DFT results

When monoclinic FeLi2SiO4 (P2_1/c) is calculated with PBEsol+DMFT at 600 K, the magnetic-ion share of the DOS at whichever edge of that gap has the smaller share is 84 %.

When orthorhombic MgSiO3 perovskite is calculated with HSE06, the theoretical minimum direct band gap is 8.13 eV, the mass density is 4.12 g/cc and the decomposition energy (negative if stable) is 205 meV atom⁻¹. Measurements on MgSiO3 (Pnma) find a density of 4.1 g/cm³ (bridgmanite, GdFeO3-type perovskite). Measurements on MgSiO3 (enstatite, Pbca) find a band gap of 8.8 eV (300 K, normal-incidence specular reflectance).

We ran r2SCAN on MoTiCaO5 (Pmn2_1) and found that its average volume per atom is 13.2 Å³ per atom.

We ran LDA on FeZrSc2 (Cmcm) and found that its net magnetization is 0.00 μB per atom.